Calculated properties

C₁₂H₁₆O₂ [No. 14] was studied in r²SCAN+rVV10, where its atomic volume equals 7.7 Å³/atom. Hf₂NbAu [No. 123] was studied in r2SCAN meta-GGA, where its bandwidth of hyperbolic dispersion equals 0.00 eV and its average interband ε₂ between 800 and 2500 nm equals 36. Sr₃Pd₂Zn₃ [No. 63] was studied in r2SCAN meta-GGA, where its bandwidth of hyperbolic dispersion equals 0.00 eV and its average interband ε₂ between 800 and 2500 nm equals 40. BaIrIn₄ [No. 51] was studied in r2SCAN meta-GGA, where its CIELAB lightness L* equals 81, its color coordinate a* equals 0.00, its CIE b* equals 4 and its C* value in CIELAB color space equals 4. Magnéli phase Ti₉O₁₇ was studied in r²SCAN+U, where its me* (DOS) equals 4.1 mₑ, its NC (300 K) equals 2.1e+20 cm⁻³, its separation between the lowest conduction band and the next one of the same spin equals 0.00 eV, its mh* (DOS) equals 16 mₑ, its effective DOS Nv (T = 300 K) equals 1.6e+21 cm⁻³ and its energy separation to the next valence band of the same spin equals 0.03 eV. Within r2SCAN meta-GGA, La3Ni2In4 [C2/m] is found to have a Re εr at 633 nm wavelength of 2.6 and an imaginary permittivity ε″ at 633 nm of 22. RbPuGe2Br8 [P-1] was studied in r²SCAN+rVV10, where its atomic volume equals 35.2 Å³/atom. MgZr₂Sn [No. 139] was studied in r2SCAN meta-GGA, where its 400–700 nm absorption cross section per volume of a sphere in water in the small-particle limit equals 13 μm²/μm³ and its 700–1350 nm absorption cross section per volume of a sphere in water in the small-particle limit equals 6.1 μm²/μm³. CaIrZnGa [No. 12] was studied in r2SCAN meta-GGA, where its unscreened Drude plasma energy equals 3.63 eV, its lowest of the three principal unscreened plasma energies equals 2.38 eV, its lowest bulk plasmon energy equals 14.19 eV, its LSPR quality factor −ε′/ε″ (λ = 633 nm) equals 0.18, its opaque-surface solar absorptance α_sol equals 44 % and its VLT (10 nm film) equals 30 %. LaScNi₂Si₄ [No. 38] was studied in r2SCAN meta-GGA, where its C44 equals 68.6 GPa, its C55 equals 77.5 GPa and its C66 equals 61.6 GPa. Within HSE06 hybrid DFT, CsInNbCl₆ [No. 15] is found to have a maximum absolute site-projected moment within Nb spheres of 0.63 Bohr magnetons. Tl₂MgMnF₆ [No. 225] was studied in r²SCAN+U, where its energy above the hull (EAH) equals 0.0 meV/atom, its D_calc equals 6.95 g/cm^3 and its formation enthalpy with spin-orbit coupling equals -2.795 eV per atom. In the lab, ZnS (phase not stated) shows a band gap of 3.6 eV (300 K). zinc sulfide [No. 156] was studied in HSE06 hybrid DFT, where its calculated E_gap equals 3.38 eV. Sr6Ru3O14 [P3] was studied in r2SCAN meta-GGA, where its mean atoms-in-molecules (AIM) charge on Sr equals 1.62 e, its mean atoms-in-molecules (AIM) charge on Ru equals 1.97 e and its mean atoms-in-molecules (AIM) charge on O equals -1.12 e. Within r2SCAN meta-GGA, Mn2PdZn9 [C2/m] is found to have a Mn-3d N(EF) per eV per Mn atom of 0.79, a Pd-4d N(EF) per eV per Pd atom of 0.15 and a Zn-3d N(EF) per eV per Zn atom of 0.010. La2Ir2Si2C [C2/m] was studied in r2SCAN meta-GGA, where its atomic volume equals 19.1 Å³/atom. Within HSE06 hybrid DFT, Li8Sb2Te [Immm] is found to have a calculated E_gap of 1.43 eV. The 155Gd Mössbauer spectrum of GdSiI [P-3m1] was studied in r²SCAN+rVV10, where its Gd Mössbauer isomer shift with respect to a source in SmPd₃ equals 0.64 mm/s, its quadrupole coupling eQV_zz at the Gd site equals -1.78 mm/s, its electric field gradient (EFG) Vzz at gadolinium nuclei equals -4.04 ×10²¹ V/m² and its electric field gradient asymmetry η at the gadolinium nucleus equals 0.00. SrZn3Al4 [P4/mmm] was studied in r2SCAN meta-GGA, where its calculated E_gap equals 0.00 eV. CoVSe₃ [No. 40] was studied in r²SCAN+rVV10, where its energy above the hull (EAH) equals 148 meV/atom, its cohesive energy Ec equals 4.14 eV per atom and its D_calc equals 5.22 g/cm^3. Within r²SCAN+rVV10, PtSn₅Se₄ [No. 139] is found to have a Pt-5d N(EF) per eV per Pt atom of 0.21, a Sn-5s N(EF) per eV per Sn atom of 0.10, a Sn-5p N(EF) per eV per Sn atom of 0.18 and a Se-4p N(EF) per eV per Se atom of 0.16. HfNb11 [Cmmm] was studied in r2SCAN meta-GGA, where its formation enthalpy equals 0.02 eV per atom. Within r2SCAN meta-GGA, Ta₂Ni₄Zn₃ [No. 164] is found to have an imaginary part of the interband dielectric function at 3 eV of 21 and an imaginary part of the interband dielectric function at 5 eV of 9.2. Within r2SCAN meta-GGA, recoil-free γ-ray resonance absorption by antimony-121 in PdPtSb [No. 62] is found to have a δIS (Sb, rel. to InSb) of 0.96 mm/s, a quadrupole coupling eQV_zz at the Sb site of -7.02 mm/s, an electric field gradient (EFG) Vzz at antimony nuclei of 16.0 ×10²¹ V/m² and an electric field gradient asymmetry η at the antimony nucleus of 0.19. Within HSE06 hybrid DFT, RbNpNbO₆ [No. 74] is found to have a calculated E_gap of 3.23 eV. Measurements on Bi2Se3 (R-3m) find a band gap of 0.27 eV (tetradymite, 298 K) and a band gap of 0.3 eV (rhombohedral, single crystal). Within HSE06 hybrid DFT, rhombohedral bismuth selenide is found to have a calculated smallest direct gap of 0.82 eV, a calculated fundamental gap including spin–orbit effects of 0.09 eV and a calculated minimum direct band gap with spin-orbit coupling of 0.09 eV. Sc4Pt3 [R-3] was studied in r2SCAN meta-GGA, where its average Bader volume of Sc equals 10.9 Å^3 and its average Bader volume of Pt equals 29.3 Å^3. Within r²SCAN+rVV10, Cs₃LiPu₂S₆ [No. 12] is found to have a magnetic polarization J of 0.27 T. Within r2SCAN meta-GGA, NiRhSn₂ [No. 58] is found to have a Ni–Sn nearest-neighbor distance of 2.63 Å and a Rh–Sn nearest-neighbor distance of 2.64 Å. Ba₂HgF₈ [No. 71] was studied in r2SCAN meta-GGA, where its Hg magnetic moment equals 0.10 Bohr magnetons. Tl2FeCrF6 [I4/mmm] was studied in r²SCAN+U, where its n(Cr 3d) per atom summed over filled states equals 4.3, its occupied Cr 3d band centre relative to the VBM equals -1.55 eV, its n(F 2p) per atom summed over filled states equals 5.7 and its occupied F 2p band centre relative to the VBM equals -5.69 eV. diiron arsenide [No. 129] was studied in r2SCAN meta-GGA, where its plasma energy equals 3.94 eV, its root-mean-square Fermi velocity equals 4.40 ×10⁵ m/s, its bulk resistivity × electron mean free path equals 14.6 ×10⁻¹⁶ Ω m², its smallest intraband plasma frequency equals 2.56 eV, its largest principal value of ωp equals 4.48 eV and its ρλ product along the best axis equals 11.7 ×10⁻¹⁶ Ω m².